## C2H2AgClN2S2 (P212121)
r²SCAN+rVV10 shifted to the HSE06 gap results
photon energy hν at the 1 per micron onset of direct absorption: 3.78 eV
theoretical optical absorption onset relative to E_g: 0.27 eV
photon energy hν at the 10 per micron onset of direct absorption: 3.83 eV
direct absorption coefficient at 589 nm: 0.00 per μm
ideal solar cell efficiency for a 0.5 μm thick absorber with direct absorption only: 0.3 %

## Gd2PtAl6Si4 (R-3m)
r2SCAN results
logarithmic derivative of the magnetic moment with respect to volume: 0.04
incompressibility K: 90.8 GPa